According to hybrid DFT (HSE06), an In atom (bonded to 4 O at 2.06 to 2.49 Å and 1 N at 2.17 Å; bonded to the added N; 6.0 Å into the amorphous InGa3Zn2O8 from the other interface) at an O vacancy with added N (charge 0; spin moment 1 μB; 6.4 Å into the amorphous InGa3Zn2O8 from the interface) in a stack of non-crystalline HfO2 layer over a non-crystalline InGa3Zn2O8 underlayer (remark: one small model of the interface) has a ground-state intrinsic atomic orbital charge q_IAO of In of 1.19 e. At the hybrid DFT (HSE06) level, an In atom (bonded to 5 O at 2.05 to 2.25 Å; 2.4 Å from the defect's centre; 4.4 Å into the amorphous In3GaZn2O8 from the interface) at interstitial H (charge +1; 6.2 Å into the amorphous In3GaZn2O8 from the interface) in a stack of non-crystalline HfO2 layer over a non-crystalline In3GaZn2O8 underlayer (remark: one small model of the interface) shows a ground-state intrinsic atomic orbital charge q_IAO of In of 1.22 e. At the hybrid DFT (HSE06) level, an In atom (bonded to 5 O at 2.07 to 2.43 Å; 2.5 Å from the defect's centre; 3.1 Å into the amorphous In2O3 from the interface) at an O vacancy (charge +2; 1.3 Å into the amorphous In2O3 from the interface) in a stack of non-crystalline HfO2 layer over a non-crystalline In2O3 underlayer (remark: one small model of the interface; includes a wider rearrangement of the stack) shows a ground-state intrinsic atomic orbital charge q_IAO of In of 1.21 e.